Compound; Symmetry; Case; Functional; Remark; Result
manganese ditelluride; Pnnm; -; HSE06; -; magnetic moment 0.00 μB/atom
KInAs (potassium indium arsenide); C2/m; -; MACE-MPA-0 (machine-learned potential); without LO-TO splitting; highest zone-center phonon 170 cm-1
HfAg intermetallic; P4/nmm; [100]–[001] shear strain: +1.5%; BLYP; -; calculated band gap 0.00 eV
Fe2TlSe3 (iron thallium selenide); Cmcm; constrained to the Fe2TlS3 lattice; PBEsol; -; density of states within about 0.4 eV of the Fermi level 0.721 states/eV per atom